Calculated properties

rutile TiO2 (space group P42/mnm), Mn on Ti's site, charge +1, spin 2, about C1 symmetry, nucleus: Ti with 6 O at 1.81 to 2.19 Å, 3.82 Å from the atom with the most spin, mean of 2 alike by HSE06 (remark: hardly checked against measurements for such a metal; a lower, rearranged state exists) => ⁴⁷Ti isotropic hyperfine coupling constant 0.60 MHz, A_dip(⁴⁷Ti) (A∥ = A_iso + 2A_dip) 0.03 MHz